Simulation summary

Formula  Symmetry  Case  Theory  Relaxation volume (216-site supercell) [Å³]  Distance from the defect atom to the nearest Ir atom [Å]  Bader charge of the N defect atom [e]
Ir  Fm$\bar{3}$m, cubic  N interstitial  r2SCAN  11.1  1.90  -0.93